First-principles data

Task: estimate the r2SCAN+rVV10 result for orthorhombic ZrNAt (space group No. 59).
Answer: electron mass (along b) 0.29 m_e and electron mass (along a) 0.31 m_e

Q: What does r²SCAN give for orthorhombic CoMoP2 (space group No. 62)?
A: The nearest neighbours (Co–P) is 2.17 Å and the nearest neighbours (Mo–P) is 2.46 Å.

Q: What does r²SCAN give for Ca2Cu15Ag2 (space group R-3m)?
A: The nearest neighbours (Cu–Cu) is 2.46 Å, the nearest neighbours (Ag–Ag) is 2.61 Å and the nearest neighbours (Ca–Ag) is 3.00 Å.

Q: What does HSE06 give for CsYMgI6 (space group P312)?
A: The computed band gap is 4.2 eV.